compound; space group; system; theory; remark; nominal tensile strain at the stress maximum [%]
GaN; F-43m; tensile loading in the [100] direction, uniaxial stress state; DFT (r2SCAN); "not checked against measurements; in r2SCAN an instability sets in before the peak"; 42.5